Simulation summary

Compound & Space group & Case & Functional & Result \\
\hline
NiPdIn2 & Fm-3m & - & DFT-r2SCAN & magnetization M 0.00 μB per atom \\
cesium chromate & Pnma & (102) facet, no spin & r²SCAN+U & E$_{surf}$ 0.23 J m⁻² \\
ScZrP2 & I41/amd & - & DFT-r2SCAN & volume 18.6 Å³/atom \\
lanthanum monogermanide & Cmcm & - & DFT-r2SCAN & highest magnetic moment on any atom 0.13 μ_B; magnetization 0.00 T; Fermi-level spin polarization magnitude 0.00 %; energy of the lowest non-ferromagnetic order relative to the ferromagnetic state -10.5 meV per magnetic atom \\
Ag$_{16}$Cd$_7$PdSi$_8$Se$_{24}$S$_8$ & Cm & - & r²SCANh & volume 24.6 Å³/atom \\
Ru$_2$NbIn & Fm$\bar{3}$m & - & DFT-HSE06 & calculated minimum vertical gap between the valence and conduction bands 0.61 eV; calculated band-gap energy (incl. SOC) 0.07 eV \\
magnesium indium telluride & Pmn2$_1$ & - & r²SCAN+rVV10 & enthalpy of formation -0.60 eV atom⁻¹ \\
YHfPd$_6$ & R$\bar{3}$m & - & DFT-r2SCAN & calculated density 11.45 g/cm3; signed distance to the hull of all other phases (positive above) 5 meV per atom; cohesive energy E$_c$ 5.28 eV atom⁻¹; density of states at the Fermi level 0.19 per eV per atom \\
CdSc$_2$S$_4$ thiospinel & - & - & r²SCAN+rVV10 & enthalpy of formation -1.83 eV atom⁻¹ \\
TcIn22Sc8MgS48 (0001) surface & #146 & - & DFT-r2SCAN & E$_{surf}$ 0.27 J m⁻² \\
Ta$_2$Nb$_2$Ge$_2$C$_3$ & P$\bar{3}$m1 & - & DFT-r2SCAN & calculated bandgap energy 0.00 eV \\
La$_3$NdO$_6$ & Ia$\bar{3}$ & - & DFT-r2SCAN & calculated density 6.01 g/cm3; signed distance to the hull of all other phases (positive above) 8 meV per atom \\